Computed values

formula  space group  system  theory  remark  electron affinity [eV]  measured
Si3Ge2C3(110) slab  Fmm2, #42  9.5 Å thin film  GGA-PBEsol  -  4.71  -
MgCd2Zn2Te5(11-20) slab  R3m, #160  6.7 Å thin film  GGA-PBEsol  -  3.65  -
wurtzite BN(11-20) slab  -  5.1 Å thin film  GGA-PBEsol  -  2.78  BN (cubic, F-43m): electron affinity = -0.3 eV
Li2PdH4(101) slab  I4/mmm, #139  7.4 Å thin film  HSE  -  3.24  -
YNaOS  P3m1  (11-20) surface, 8.5 Å film  HSE06@PBE  -  1.78  -
In5N2P3(11-20) slab  R3m, #160  7.8 Å thin film  GGA-PBEsol  -  4.54  -
Ba2PCl(11-20) slab  R-3m, #166  6.9 Å thin film  GGA-PBE  -  1.61  -
PbSnO2  Pmm2, #25  two-dimensional crystal, 2-layer-thick film  r²SCAN+rVV10  doubtful  3.26  -
4H-SnS2  P6_3mc, #186  two-dimensional crystal, 3-layer-thick film  PBE+D2  -  5.31  SnS2 (P-3m1): electron affinity = 4.16 eV (single crystal, 300 K, slight surface contamination, possible band bending, XPS and IPES)
AuAlTe2  P3m1  (11-20) surface, 8.8 Å film  r²SCAN  -  4.04  -
Hf4PtS8Se2  Cm, #8  two-dimensional crystal, 2-layer-thick film  PBE+D3(BJ)  doubtful  5.11  -
Sr2HfSnO6(100) slab  I4/m, #87  5.7 Å thin film  GGA-PBEsol  -  2.49  -
ordered Hf0.5Zr0.5O2(100) slab  Pmmn, #59  3.6 Å thin film  GGA-PBEsol  -  2.47  -
MoO3-II  -  two-dimensional crystal, 1-layer  PBE0@PBE  -  6.03  MoO3 (Pnma): electron affinity = 6.4 eV
InSb3Te6  Cm  sheet, 2 layers  r²SCAN+D3(BJ)  doubtful  4.81  -
monoclinic AlGaO3(100) slab  -  11.8 Å thin film  GGA-PBEsol  -  3.95  -